Simulation summary

(001) SnF$_4$, top Sn atom (originally bonded to 6 F) carrying 2 CH3COO (the surface has 2 F fewer), 1.65 nm² cell | r2SCAN+rVV10 | Bader atomic charge of Sn 2.79 e | combined Bader charge of the ligands -1.12 e | Δz(Sn), outward positive 0.35 Å | smallest bond length linking the tin atom to the surface 2.06 Å | residual coordination number of the Sn atom to the surface 4